{"compound": "rocksalt HRb", "space_group": "Fm-3m, #225", "system": "(001) biaxial strain, ε = +0.75%", "method": "vdW-DF-cx", "hole conductivity effective mass (directional harmonic mean) [mₑ]": 0.924, "energy relative to the unstrained structure [meV atom⁻¹]": 0.303, "avg. in-plane stress (+ = tension) [GPa]": 0.219}
{"compound": "O8Sn7Zn", "space_group": "Pmm2, #25", "system": "(001) biaxial strain, ε = -1%", "method": "PBE+D3(BJ)", "hole conductivity effective mass (directional harmonic mean) [mₑ]": 1.809, "energy relative to the unstrained structure [meV atom⁻¹]": 1.958, "avg. in-plane stress (+ = tension) [GPa]": -1.630}
{"compound": "AuF4Na", "space_group": "I4/mcm, #140", "system": "(110) biaxial strain, ε = -1%", "method": "PBEsol", "remark": "doubtful", "hole conductivity effective mass (directional harmonic mean) [mₑ]": 2.155}
{"compound": "Ga2O6SiZn", "space_group": "I4/m, #87", "method": "r²SCAN+D3(BJ)", "hole conductivity effective mass (directional harmonic mean) [mₑ]": 1.739}
{"compound": "Pb4SSe3", "space_group": "Pmmm", "method": "SCAN", "remark": "doubtful", "hole conductivity effective mass (directional harmonic mean) [mₑ]": 0.119}
{"compound": "CsF6ScTl2", "space_group": "I4/m, #87", "system": "at 8 GPa", "method": "LAK", "remark": "doubtful", "hole conductivity effective mass (directional harmonic mean) [mₑ]": 1.947}
{"compound": "O6V2Zn", "space_group": "C2, #5", "system": "(001) biaxial strain, ε = +2.4%", "method": "LDA", "remark": "doubtful: this method may have relaxed the cell to another structure than the given one", "hole conductivity effective mass (directional harmonic mean) [mₑ]": 2.122}
{"compound": "MoS2Se2W", "space_group": "Cm, #8", "method": "GFN1-xTB (tight binding)", "remark": "doubtful: it relaxed to a cell whose proportions differ from the given one's by over 8%", "hole conductivity effective mass (directional harmonic mean) [mₑ]": 0.894}